DFT results

TPSSh run on InGa3Al2P6 (C222) finished: calculated largest energy gap near the Fermi level = 2.195 eV, calculated E_gap (HOMO-LUMO) = 2.195 eV
HSEsol run on Cu2HgSiSe4 (Pmn2_1), Co_Cu, 1/8 substitution (remark: doubtful) finished: calculated largest energy gap near the Fermi level = 0.548 eV
r²SCANh run on NaBeAs (P6_3/mmc) finished: calculated largest energy gap near the Fermi level = 2.158 eV, calculated E_gap (HOMO-LUMO) = 2.158 eV
LDA run on Al3NP2 (P-4m2), neutral N-on-P antisite (site 1 of 3), 48-atom cell finished: calculated largest energy gap near the Fermi level = 0.282 eV, calculated E_gap (HOMO-LUMO) = 0.282 eV
r2SCAN run on orthorhombic YAlO3, Ir_Al, 1/8 substitution finished: calculated largest energy gap near the Fermi level = 3.583 eV, calculated E_gap (HOMO-LUMO) = 3.583 eV
r²SCAN+rVV10 run on YSc5InN7 (R3m), Mn_Sc (site 2 of 5), 1/15 substitution finished: calculated largest energy gap near the Fermi level = 0.277 eV, calculated E_gap (HOMO-LUMO) = 0.205 eV
HSE06 run on KLiCrO4 (I-4) finished: calculated largest energy gap near the Fermi level = 4.597 eV, calculated E_gap (HOMO-LUMO) = 4.597 eV
HISS run on Cd2Hg2STe3 (P1) (remark: doubtful) finished: calculated largest energy gap near the Fermi level = 0.605 eV, calculated E_gap (HOMO-LUMO) = 0.605 eV
HSE06+D3(BJ) run on ordered In0.875Ga0.125Te0.375Se0.625 (P3m1), S_Se (site 2 of 5), 1/15 substitution finished: calculated largest energy gap near the Fermi level = 0.699 eV, calculated E_gap (HOMO-LUMO) = 0.699 eV
TPSSh run on Sc3InAl2N6 (P-3m1) finished: calculated largest energy gap near the Fermi level = 1.883 eV, calculated E_gap (HOMO-LUMO) = 1.883 eV
r²SCAN+D3(BJ) run on In2Al2NP3 (Pmm2), C_P (site 1 of 2), 1/12 substitution (remark: doubtful: the moment doesn't fit the electron count, so bands are partly filled on this k-mesh) finished: calculated largest energy gap near the Fermi level = 0.376 eV, calculated E_gap (HOMO-LUMO) = 0.000 eV
HSE06+SOC run on Al3PAsSb (P1) finished: calculated largest energy gap near the Fermi level = 1.185 eV, calculated E_gap (HOMO-LUMO) = 1.185 eV